First-principles data

[ωB97X-D3(BJ)] gaseous Ir(SiH3)(CO)3⁻, doublet, anion of: tricarbonyl(silyl)iridium: interatomic distance d(Ir-Si) = 2.339 angstrom, distance from central Ir to ligand C = 1.902 angstrom, carbon–iridium–carbon angle = 120 °, θ(C–Ir–Si) = 92 °